First-principles data

According to r2SCAN with HSE06 band edges, a zirconium atom occupying a silicon lattice site in alpha-quartz silicon dioxide (P3221) (remark: a further charge may be stable; the carriers may be the host's own) has a lowest stable defect charge state of -2 e.
At the HSE06 level, chromium at an interstitial site in tantalum(V) nitride (Ta3N5) (Cmcm) (remark: a lower state may be missing; a further charge may be stable; this method missed its lab check) shows a lowest stable defect charge state of 0.00 e.
At the HSE06 level, a hafnium atom occupying a carbon lattice site in 4H-silicon carbide (lattice site of multiplicity 2 and Wyckoff letter b, bonded to 4 Si, bond lengths averaging 1.88 Å) shows a lowest stable defect charge state of -1 e.
According to r2SCAN with HSE06 band edges, a selenium atom occupying an oxygen lattice site in bixbyite indium(III) oxide (Ia-3) (remark: a further charge may be stable) has a lowest stable defect charge state of 0.00 e.
According to DD-RSH-CAM, interstitial Au in β-Si3N4 (P63/m) (remark: a lower state may be missing; this method missed its lab check) has a lowest stable defect charge state of -1 e.
At the HSE06 level, a tin atom occupying a silicon lattice site in B20 ruthenium monosilicide (remark: a charge may not be stable; a further charge may be stable; this method missed its lab check) shows a lowest stable defect charge state of -1 e.
At the DD-RSH-CAM level, boron at an interstitial site in 1T-hafnium disulphide (P-3m1) (remark: a lower state may be missing; this method missed its lab check) shows a lowest stable defect charge state of 0.00 e.
According to DD-RSH-CAM, a copper atom occupying a zirconium lattice site in HZO (HfZrO4) (P-1) (ordered phase of the alloy) (remark: a further charge may be stable; this method missed its lab check) has a lowest stable defect charge state of -3 e.
At the r2SCAN+rVV10 with HSE06 band edges level, a potassium atom occupying a molybdenum lattice site in molybdenite (molybdenum disulphide) (P63/mmc) (remark: a charge may not be stable; a lower state may be missing; a further charge may be stable) shows a lowest stable defect charge state of -3 e.
At the HSE06 level, Co on B's site in cubic BAs (F-43m) (remark: this method missed its lab check) shows a lowest stable defect charge state of -1 e.
According to r2SCAN+rVV10 with HSE06 band edges, silicon at an interstitial site in GeAsSe (Pnna) (remark: a further charge may be stable; a lower state may be missing; the guest may have taken a host atom's site) has a lowest stable defect charge state of 0.00 e.
According to HSE06, interstitial Ti in CaF2 (Fm-3m) (remark: a lower state may be missing; a further charge may be stable; this method missed its lab check) has a lowest stable defect charge state of 0.00 e.